Simulation summary

Task: estimate the r²SCAN on HSE06 geometries result for the (Zn_Si–As_Si) defect complex in Si (silicon) (charge +1, spin 1, about C3v symmetry, nucleus: Si with 4 Si at 2.35 to 2.37 Å, 3.86 Å from the atom with the most spin, mean of 6 alike) (remark: the ground state is unsure; probably depends on the cell's size).
Answer: Voronoi spin population of the atom 0.033 electrons